Computed values

compound, space group, theory, result
monoclinic Al2Na7Sb5, P21/m, HSE06, calculated direct gap Eg^dir 0.92 eV; calculated band gap in the presence of spin-orbit coupling 0.73 eV; calculated minimum vertical band gap in the presence of SOC 0.92 eV
Gd4Zr3O12, P1, HSE06, calculated direct gap Eg^dir 5.87 eV
Li2ZnMn3O8, P213, HSE06, calculated direct gap Eg^dir 3.62 eV
orthorhombic Mg2Tl3Br7, Cmmm, HSE06, calculated direct gap Eg^dir 4.11 eV; calculated band gap in the presence of spin-orbit coupling 3.60 eV; calculated minimum vertical band gap in the presence of SOC 3.84 eV
BaSrZn2F8, I-4, HSE06, calculated direct gap Eg^dir 7.43 eV; calculated band gap in the presence of spin-orbit coupling 7.42 eV
monoclinic ZnTa2P6O21, P21/c, HSE06, calculated direct gap Eg^dir 5.20 eV; calculated band gap in the presence of spin-orbit coupling 5.10 eV; calculated minimum vertical band gap in the presence of SOC 5.10 eV
hexagonal AlNiLa3S7, P63, HSE06, calculated direct gap Eg^dir 3.08 eV
triclinic Mn3Sb4N4H10O2S8, P-1, HSE06, calculated direct gap Eg^dir 2.15 eV; calculated band gap in the presence of spin-orbit coupling 2.11 eV
Cs2AgAsBr6, Fm-3m, HSE06, calculated direct gap Eg^dir 2.63 eV; calculated band gap in the presence of spin-orbit coupling 1.37 eV
Cd3(BO3)(PO4), Pna21, HSE06, calculated direct gap Eg^dir 4.02 eV; calculated band gap in the presence of spin-orbit coupling 3.91 eV
monoclinic Fe2SbBr8, C2/m, HSE06, calculated direct gap Eg^dir 0.55 eV; calculated band gap in the presence of spin-orbit coupling 0.44 eV
monoclinic C5H4Cl2Cu3N3, P21/m, HSE06, calculated direct gap Eg^dir 2.12 eV; calculated band gap in the presence of spin-orbit coupling 2.11 eV